DFT results

## clean Pt(111) surface, surface Pt atom (bonded to H and 9 Pt; 0.1 Å above the adsorbate-free surface's top heavy atom) beside reacted AsH3 (split into As (on Pt) and 3 × H (on Pt)), surface coverage 0.94 nm⁻²
r2SCAN ΔSCF on r2SCAN+rVV10 geometries results
remark: its lab check passed, but had no case like this; other products may be lower
binding energy of the Pt 4f7/2 photoemission line (zero at the Fermi level, calibrated using one measured line): 71.65 eV
Pt 4f7/2 BE shift from the substrate signal: 0.59 eV
Pt 4f7/2 BE shift from the substrate line (initial-state part only): 0.12 eV
relaxation contribution to the Pt 4f7/2 chemical shift with respect to the substrate peak: 0.47 eV